{"compound": "amorphous InGaZnO4 quenched at 3 K/ps", "system": "O atom (bonded to 2 In and 2 Zn at 2.04 to 2.19 Å), pristine, quenched model 7", "method": "HSE06 on r2SCAN geometries", "remark": "such values missed their lab check; a learned potential made the glass", "C_Q(¹⁷O) [MHz]": 1.42}